harmonic transition-state theory on r²SCAN+rVV10//rev-vdW-DF2 predicts that the reaction Co(Cp)* → Co* + (Cp)* on Co/Si-terminated CoSi(100) (remark: the same calculation in rev-vdW-DF2 missed its lab check on barriers; the energy of spin polarization is rev-vdW-DF2's; may be too high, as its change with spin is borrowed; a much lower path may exist; DFT didn't follow the whole path; the slab's lower magnetic state isn't used) has a log10 of the forward rate constant in s⁻¹ (200 °C) of -13.5, a log10 of the forward rate constant in s⁻¹ (300 °C) of -8.8, a log10 of the forward rate constant in s⁻¹ (400 °C) of -5.5 and a log10 of the backward rate constant in s⁻¹ (300 °C, per site at unit coverages) of 7.8.
DFT-PBEsol gives substitutional chromium on the silicon site (Cr(Si)) in zinc-blende GeSi (ordered structure, neutral charge state, 2 unpaired electrons) (remark: from a small supercell, whose images affect the defect strongly) an on-site force constant of Cr (in any direction) of 10.9 eV/Å².
harmonic transition-state theory on rev-vdW-DF2 gives AlH(CH3)2Cl(a) → AlH(CH3)Cl(a) + CH3(a), RhAl(110), Al/Rh termination (remark: this method missed its lab check on barriers; a bond is so stretched that an adsorbate may be little more than its pieces; only an estimate, as no saddle converged) a log10 of the forward rate constant in s⁻¹ (200 °C) of 12.9, a log10 of the forward rate constant in s⁻¹ (300 °C) of 12.9 and a log10 of the forward rate constant in s⁻¹ (400 °C) of 12.8.
DFT-HSE06 gives O on N's site next to a vacancy of Ga in wurtzite GaN (space group P63mc) (charge -1, spin 1/2, about C1 symmetry, nucleus: Ga with 4 N at 1.95 to 1.96 Å, 3.49 Å from the atom with the most spin) a quadrupole coupling eQVzz/h of ⁶⁹Ga of 2.23 MHz, a field-gradient asymmetry η of 0.54, a net spin on the atom (in its Voronoi cell) of -0.002 electrons and a net p spin on the atom (in its PAW sphere) of -0.001 electrons.
r²SCAN+rVV10 gives the reaction SiH2* → SiH* + H* (decomposition of an adsorbed fragment; the group's H moves to a surface Si atom that is two bonds from its site) bridging the two atoms of one dimer (Si and Si) on otherwise clean silicon(001)-2×1, strained by −1.5% in-plane (2.29 nm² supercell) a zero-point correction to the activation barrier of -0.10 eV.
harmonic transition-state theory on optB88-vdW//rev-vdW-DF2 gives the Cl-transfer step from adsorbed Zn(C2H5)Cl to the Ni(111) surface, Zn(C2H5)Cl* → Zn(C2H5)* + Cl* (remark: the same calculation in rev-vdW-DF2 missed its lab check on barriers; no saddle, as the path falls straight to the products; a reactant or product has no intact minimum) a log10 of the backward rate constant in s⁻¹ (300 °C, per site at unit coverages) of 9.7.
DFT-r2SCAN gives a Ga atom (bonded to 4 O; 3.91 Å from the defect) at interstitial H (charge -1; as H on metal; nearest metals Ga at 1.6 Å, Ga at 2.1 Å, Ga at 2.9 Å, Zn at 3.1 Å and Zn at 3.2 Å) in amorphous Ga-Zn mixed oxide with a molar Ga-to-Zn ratio of 2:1 (remark: not checked against measurements; a learned potential made the glass; usually not the lowest form at this charge; includes a lasting rearrangement of the glass; without the cell's charged background, about 0.2 eV higher per unit of positive charge; with the core hole its sign may differ) an initial-state Ga 1s binding-energy shift (relative to its element's mean in the defect-free film) of 0.26 eV and an initial-state Ga 1s binding-energy shift (relative to the same atom without the defect) of 0.06 eV.
PBEsol on HSE06 geometries gives the nitrogen-nitrogen pair (N(O)–N(O)) in monoclinic hafnium oxide (space group P21/c) (charge +3, spin 1/2, on the O site with 3 Hf at a mean 2.08 Å and the O site with 3 Hf at a mean 2.08 Å, about C1 symmetry, nucleus: Hf with 6 O at 2.03 to 2.23 Å and 1 N at 2.46 Å, 2.46 Å from the atom with the most spin) (remark: the isotropic part lacks core polarization) an isotropic ¹⁷⁷Hf hyperfine coupling a of 22.1 MHz and an axial ¹⁷⁷Hf hyperfine coupling b (A∥ = a + 2b) of 3.22 MHz.
r²SCAN on r²SCAN+rVV10 geometries predicts that one H2 molecule in a-SiCN:H with 21 at.% H (modeled as Si46N32C26H28) (energetically preferred site in one glass model, centered 2.34 Å from the nearest atom of the unperturbed network, closest approach H–H at 2.17 Å) (remark: not checked against measurements; the glass is a bond-switching model; for the intact gas, which may also react with the glass) has a solution energy (from the free gas, negative if bound) of 0.01 eV.
binary-encounter-Bethe (BEB) theory on Hartree-Fock orbitals with an ωB97M-V threshold gives gaseous Ge(OAc)2 (name: bis(acetato)germanium) (remark: not checked against measurements) an electron-impact ionization rate coefficient (Maxwellian electrons, kT = 2 eV) of 2.4e-16 m³/s, an electron-impact ionization rate coefficient (Maxwellian electrons, kT = 3 eV) of 2.1e-15 m³/s, an electron-impact ionization rate coefficient (Maxwellian electrons, kT = 5 eV) of 1.5e-14 m³/s and an electron-impact ionization rate coefficient (Maxwellian electrons, kT = 10 eV) of 9.1e-14 m³/s.
rev-vdW-DF2//r²SCAN+rVV10 predicts that the reaction O-H* + (O)2AlEt* → (O)3Al* + C2H6 (later ligand exchange; following O-H* + AlEt3 → O-AlEt2* + C2H6 and then O-H* + O-AlEt2* → (O)2AlEt* + C2H6; the grafted Al is bonded to one Al, two O and one OH of the surface) on hydroxylated α-Al2O3 substrate, (0001) face, bridging OH site density 15.3 nm⁻² (1.37 nm² supercell) (remark: r2SCAN+rVV10 missed its lab check on barriers) has an activation barrier of 1.91 eV.
LAK on r²SCAN geometries predicts that a Ga atom (bonded to 4 O; 3.59 Å from the defect) at interstitial H (charge -1; as H on metal; nearest metals Zn at 1.7 Å, In at 1.9 Å, Ga at 2.9 Å, In at 3.1 Å and Ga at 3.5 Å) in a-InGaZnO4 obtained at a quenching rate of 270 K ps⁻¹ (remark: such values missed their lab check; a learned potential made the glass; usually not the lowest form at this charge; includes a lasting rearrangement of the glass; the sign means little, as η is near 1) has a quadrupole coupling C_Q of ⁷¹Ga of -12.8 MHz.
r²SCAN+rVV10 gives the reaction SiH2(NEt2)2 → SiH(NEt2)2* + H* (SiH2(NEt2)2 = bis(diethylamino)silane) at a full inhibitor layer of aniline (bound by aniline → C6H6N* + ½ H2; 1.9 per nm²) on clean Ru(0001) (surface cell area 1.57 nm²) (remark: not checked against measurements) a transition-state energy (relative to the separated reactants) of -2.39 eV, an activation barrier (from the adsorbed state) of 0.04 eV and a reaction energy (from the separated reactants to the adsorbed products) of -2.46 eV.
DFT-r2SCAN predicts that molybdenum interstitial in amorphous GeO2 (q = 0, ensemble mean over amorphous models, lowest-energy site in each) (remark: this method missed its lab check; a learned potential made the glass) has a distance from Mo to its nearest atom of 1.90 Å.
r²SCAN+rVV10 gives the band of the bend of OH bonded to Si (mixed with the Si-O stretch of OH bonded to Si; motion of the slab's own bonds; the highest in wavenumber of 3 such; one mode per cell) at the reacting site after the step Hf-O-H* + ZrCl4 → Hf-O-ZrCl3* + HCl (earlier: HfCl4 binds at O-H and loses Cl as HCl, then H2O replaces the grafted group's Cl with OH, releasing HCl (three times)) on hydroxylated α-cristobalite SiO2(101) (single silanols, 4.9 OH/nm²) (1.6 nm² surface cell) (remark: not checked against measurements; the product may have lower forms) an infrared intensity (per cell, field normal to the surface) of 1.5 km/mol.
r²SCAN+rVV10 predicts that a free-standing (101) film of 6 cation layers cut from polar orthorhombic (Pca21) ZrO2 (polar axis c, with 3 H2O taken up on each face and 1 × (H⁺ taken off on the positive face and H⁺ added on the negative face) per 37 Å² cell) (remark: not checked against measurements) has a mean bond length of OH bound to 3 cations (at the polarization's positive face) of 2.27 Å and a mean Bader charge of OH bound to 3 cations (at the polarization's positive face) of -0.68 e.
ωB97M-V without VV10//ωB97X-D3(BJ) predicts that gaseous Zr(NCO)(OMe)3 (name: (isocyanato)trimethoxozirconium) has a dipole moment of 4.86 D.
BEEF-vdW + harmonic transition-state theory on rescaled rev-vdW-DF2 geometries and vibrations predicts that penetration of atomic oxygen into the aluminum-terminated (110) surface of Al3Ti (initial state: most stable subsurface site down to 2.15 Å, final state: most stable site 2.15–5 Å deep, moving atom: the most weakly adsorbed of 7 O per cell (10.0 nm⁻²), others remain adsorbed) (remark: not checked against measurements; the layer reconstructs the surface, and other reconstructions may be lower; metastable, as a structure with another adatom moved lies lower; rough, as the saddle is mainly a motion of other atoms) has a log10 of the rate constant in s⁻¹ (200 °C) of -3.3, a log10 of the rate constant in s⁻¹ (300 °C) of -0.4 and a log10 of the rate constant in s⁻¹ (400 °C) of 1.6.
r²SCAN+rVV10//rev-vdW-DF2 predicts that CH3Br* on Si-terminated NbSi2(10-12) (remark: the same calculation in rev-vdW-DF2 missed its lab check) has an adsorption energy (negative if bound) of -0.55 eV and a formation energy (against CH4(g), HBr(g) and H2(g)) of 0.29 eV.
LAK on r²SCAN geometries gives a Ga atom (bonded to 4 O; 3.36 Å from the defect) at interstitial H (charge -1; as H on metal; nearest metals Ga at 1.6 Å, Ga at 2.2 Å, Ga at 3.0 Å, Zn at 3.1 Å and Zn at 3.3 Å) in amorphous Ga-Zn mixed oxide with a molar Ga-to-Zn ratio of 1:1 (remark: such values missed their lab check; a learned potential made the glass; usually not the lowest form at this charge) a quadrupole coupling C_Q of ⁷¹Ga of 13.1 MHz.
HSE06 on r²SCAN+rVV10 geometries gives an AbA-CaC-AcA-stacked MoS2/WS2/WS2 heterotrilayer (bottom layer first) (stacking listed bottom to top, anions in uppercase, layers strained to a common in-plane lattice constant) (remark: not checked against measurements) a calculated band gap of 1.48 eV.
ωB97M-V without VV10//ωB97X-D3(BJ) predicts that gaseous Ni(CO)3(CNMe) (name: tricarbonyl(methyl isocyanide)nickel) (remark: not checked against measurements) has a mean static electronic polarizability of 16.3 Å³.
rev-vdW-DF2 gives the reaction Rh(hfac)(CO)2* → Rh(hfac)(CO)* + CO* on Rh(211) (hfac: hexafluoroacetylacetonate) a Rh-C distance in the transition state (breaking bond) of 2.53 Å, a magnitude of the transition state's imaginary frequency (rigid slab) of 114 cm-1, a net Bader charge on the adsorbate in the transition state of -1.18 e and a zero-point correction to the forward barrier of -0.04 eV.
PBEsol ΔSCF on r²SCAN+rVV10 geometries gives a C atom (bonded to 3 H and Ga; one of 3 alike) of intact adsorbed GaMe3 on TiN(111), with a full layer of O in the places of the next N, and H on one O in three (coverage 1.08 per nm²) (remark: its lab check passed, but had no case like this; an idealized termination; the hole is probably overscreened in this small cell) a core-level C 1s binding energy (from the Fermi level, calibrated to one measured line) of 284.09 eV.
r²SCAN+rVV10 gives an antipolar o-Hf0.5Zr0.5O2 (100) film (Pbca, freestanding, 6 cation layers thick) (orientation referred to a 10.0 Å × 5.2 Å × 5.1 Å cell, cation planes alternately Hf and Zr, 1 surface O per 27 Å² on each face replaced with 2 F apiece) (remark: not checked against measurements) a change from the bulk in the spacing between cation layers 1 and 2 (counted from the surface, mean of both faces) of 0.7 %, a change from the bulk in the spacing between cation layers 2 and 3 (counted from the surface, mean of both faces) of 0.1 % and a change from the bulk in the spacing between cation layers 3 and 4 (counted from the surface, mean of both faces) of 0.0 %.
B2GP-PLYP-D3(BJ)//ωB97X-D3(BJ) predicts that the gas-phase ion-pair formation e⁻ + Co(SiH3)(CO) → Co(SiH3)⁻ + CO⁺ + e⁻ (remark: not checked against measurements; the double hybrid and the other functionals disagree; a ground state's spin is unsure; an electronic state is unsure) has a thermochemical threshold energy at 0 K of 15.36 eV.
RPBE//r²SCAN+rVV10 predicts that the reaction AlBr2* + F* → Al vacancy + AlFBr2(g) at a top Al atom (originally bonded to 4 F and 2 O) on amorphous AlOF (in a rebuilt form of the surface, 1.39 nm² cell) (remark: not checked against measurements; a state may be metastable; one site of one small amorphous model) has a desorption energy of the etch product of 2.24 eV.
PBEsol ΔSCF on r²SCAN+rVV10 geometries gives an O atom (bonded to Mo) of intact adsorbed MoOCl4 on bare Cu(111) (coverage 1.14 per nm²) (remark: its lab check passed, but had no case like this; at best metastable, as a reacted form is lower; a charge-transfer final state, so the main line may lie higher) a core-level O 1s binding energy (from the Fermi level, calibrated to one measured line) of 531.05 eV.
r²SCAN+rVV10 predicts that a short-circuited Pd(001)/PbTiO3(001)/Pd(001) capacitor with a tetragonal P4mm film (16 cation planes thick, ending in TiO2 below and PbO above, fcc Pd strained to fit the film, abrupt single-domain model, polarized away from the top interface, planes counted from the interface that the polarization points away from) (remark: not checked against measurements) has a density of states at the Fermi level in cation plane 7 of 8.5e-05 per eV per cation, a density of states at the Fermi level in cation plane 8 of 3.3e-05 per eV per cation, a density of states at the Fermi level in cation plane 9 of 1.2e-05 per eV per cation, a density of states at the Fermi level in cation plane 10 of 4.4e-05 per eV per cation, a density of states at the Fermi level in cation plane 11 of 5.6e-05 per eV per cation and a density of states at the Fermi level in cation plane 12 of 0.00086 per eV per cation.
B3LYP-D4/C-PCM gives the second intermediate along the reaction coordinate for Y–O cleavage by HF2⁻ in water (Y2O3 modeled as an YF2(H2O)-OY(OH)2(H2O) cluster) (3 further explicit waters, etchant at 1 mol/L, a path on which the metal first binds the new group; at this point: with the bond whole and a new group other than water on the metal) a Y-O distance (bond to the leaving group) of 2.320 Å.
LAK ΔSCF on r²SCAN geometries predicts that the O atom (of those within 4 Å) whose 1s level changes most at an O vacancy holding two H (charge 0) in amorphous In-Ga mixed oxide with a molar In-to-Ga ratio of 3:1 (remark: not checked against measurements; a learned potential made the glass) has a core-level O 1s binding-energy shift (relative to its element's mean in the defect-free film, mean over 4 sites) of -0.15 eV, a core-level O 1s binding-energy shift (relative to its element's mean in the defect-free film, lowest of 4 sites) of -0.48 eV, a core-level O 1s binding-energy shift (relative to its element's mean in the defect-free film, highest of 4 sites) of 0.25 eV and a scatter (1σ) of the core-level O 1s binding-energy shift (over 4 sites) of 0.30 eV.
DFT-HSE06 gives magnesium- and tungsten-codoped wurtzite AlN, with 25% and 8.33% of cation sites occupied, respectively (stress-free, Al32Mg12W4N48 SQS supercell, one configuration) (remark: this method missed its lab check) a calculated band gap (counting any defect levels) of 1.58 eV.